1. InAl3PAs3 (Pm), Si substituting for P (site 2 of 2), 1 in 4: r2SCAN meta-GGA a-axis lattice constant 8.112 Å, cell parameter along the b axis 4.026 Å, lattice parameter c 11.61 Å, mean dopant–neighbour distance over the 4 closest atoms 2.510 Å, per-atom volume change ΔV/V$_{0}$ 0.690 %
2. (100) Cs$_{2}$MoOBr$_{5}$ surface (I4mm, tetragonal), slab thickness = 11.2 Å: r2SCAN meta-GGA electron affinity (EA) 4.68 eV
3. CrSnO$_{2}$ (P6$_{3}$/mmc, hexagonal), antimony dopant on a tin site ($\mathrm{Sb_{Sn}}$), substitution level 1/8: r2SCAN meta-GGA substitution energy E$_{sub}$ 0.47 eV
4. ellisite (Tl$_{3}$AsS$_{3}$): r2SCAN meta-GGA E$_{f}$ -0.40 eV/atom
5. rhombohedral bismuth iodide: r2SCAN+D3(BJ) single-crystal elastic constant C44 5.08 GPa, Poisson's ratio (Voigt–Reuss–Hill average) 0.253
6. WCo4NiSi9 (R3m), neutral Ni interstitial, 45-atom cell: v2-sregTM density of states within about 0.4 eV of the Fermi energy 0.326 states/eV per atom
7. Cu$_{4}$SnPb$_{7}$ (P$\bar{4}$3m, cubic): PBEsol+D3 (remark: doubtful: it includes the strain energy of another functional's geometry) E$_{f}$ 0.18 eV/atom
8. gadolinium tritelluride, iodine dopant on a tellurium site ($\mathrm{I_{Te}}$) (6-fold site) in a sheet, substitution level 1/24: HISS density of states within about 0.4 eV of the Fermi energy 0.165 states/eV per atom, M$_{tot}$ per cell 55.75 μB, largest on-site spin moment 7.089 μB